{"formula": "PH₃* dissociation to PH₂* + H* on Si-terminated RhSi(011), a MnP-type structure indexed with b < a < c", "xc": "optB88-vdW//rev-vdW-DF2", "remark": "not checked against measurements", "reaction energy (each species adsorbed separately) [eV]": -0.30}
{"formula": "hydroxylated monoclinic ZrO2(-111), with 4.5 bridging OH per nm²", "case": "reaction [C5H13O2Si]* + HfCl4 → Cl* + [C5H13O2Si]HfCl3* at a full inhibitor layer of trimethoxy(propyl)silane (bound by Si(nPr)(OMe)3 + H* → SiC5H13O2* + CH4O; 2.3 per nm²), 1.33 nm² cell", "xc": "ωB97M-V//r2SCAN+rVV10", "remark": "not checked against measurements; in the adsorbed product the ligand only bridges to the surface; other bonds change too", "reaction energy (from the separated reactants to the adsorbed products) [eV]": -0.41}
{"formula": "the reaction SiHF2* → SiHF* + F* on Si/Ti-terminated C54-TiSi2(131) (axes a < b < c)", "xc": "r2SCAN+rVV10//rev-vdW-DF2", "remark": "not checked against measurements", "reaction energy (each species adsorbed separately) [eV]": -0.31}
{"formula": "a-Si₃N₄ with an areal density of 4.3 per nm² for NH₂ and 4.3 per nm² for NH", "case": "reaction Ru(C6H6)(chd) → Ru(C6H6)* + chd (Ru(C6H6)(chd) = (benzene)(1,3-cyclohexadiene)ruthenium) at a full inhibitor layer of acetic acid (bound by AcOH + NH2* → C2H3O2* + NH3; 4.3 per nm²), 1.16 nm² supercell", "xc": "r2SCAN+rVV10", "remark": "not checked against measurements; its edge-sharing tetrahedra may be unusually reactive; one patch of a glass that a learned potential made; the slab has a lower form", "reaction energy (from the separated reactants to the separated products) [eV]": 2.55}
{"formula": "the reaction CHCCHC* → CCHCC* + H* on Ru(10-15)", "xc": "rev-vdW-DF2", "remark": "not checked against measurements", "reaction energy (each species adsorbed separately) [eV]": -0.07}
{"formula": "native copper oxide modeled as Cu₂O(100) with 5.6 bridging OH nm⁻²", "case": "reaction OH* + H2 → H* + H2O, 1.43 nm² supercell", "xc": "HSE06-D3(BJ)//r2SCAN+rVV10", "remark": "not checked against measurements; the gaseous product is hardly bound there", "reaction energy (from the separated reactants to the adsorbed products) [eV]": 0.52}
{"formula": "the reaction NiCp2* + H* → Ni(Cp)* + CpH* on Ni-terminated δ-Ni2Si(100) (axes b < a < c)", "xc": "rev-vdW-DF2", "remark": "this method puts whole depositions too far uphill", "reaction energy (each species adsorbed separately) [eV]": -2.84}
{"formula": "CF₃C(O)CC(CF₃)O(a) → CF₂C(O)CC(CF₃)O(a) + F(a) on the Cu(111) facet", "xc": "optB88-vdW//rev-vdW-DF2", "remark": "not checked against measurements", "reaction energy (each species adsorbed separately) [eV]": 0.58}
{"formula": "scission of surface-bound CH₃C(C)(CH₃)NH₂ into surface-bound CH₃C(C)CH₃ and NH₂ on Rh(111)", "xc": "r2SCAN+rVV10//rev-vdW-DF2", "remark": "not checked against measurements; the slab's lower magnetic state isn't used", "reaction energy (each species adsorbed separately) [eV]": -0.32}
{"formula": "the reaction Ni(CH3CH(CH2)CH3)(tmeda)Cl* → Ni(tmeda)Cl* + CH3CH(CH2)CH3* on Al/Ni-terminated NiAl(110)", "case": "tmeda: tetramethylethylenediamine", "xc": "RPBE//rev-vdW-DF2", "remark": "this method puts whole depositions too far uphill", "reaction energy (each species adsorbed separately) [eV]": -0.38}
{"formula": "splitting of COOH* into CO* + OH* on the mixed nitrogen/titanium-terminated TiN(100) surface", "xc": "rev-vdW-DF2", "remark": "not checked against measurements", "reaction energy (each species adsorbed separately) [eV]": -0.38}
{"formula": "AlH₂–acac bond cleavage in AlH₂(acac)*, leaving AlH₂* and acac*, on Ir(111)", "case": "acac: acetylacetonate", "xc": "rev-vdW-DF2", "remark": "this method puts whole depositions too far uphill; a bond is so stretched that an adsorbate may be little more than its pieces", "reaction energy (each species adsorbed separately) [eV]": 1.45}